When Cl substituting for Al at the Σ3 (112)[1-10] symmetric tilt grain boundary in L12 Al3Sc (0.61 solute atoms per nm²) is calculated with PBEsol (remark: not checked against measurements), the segregation energy from the same sort of site in bulk Al3Sc (negative if bound) (most stable site) is -1.27 eV.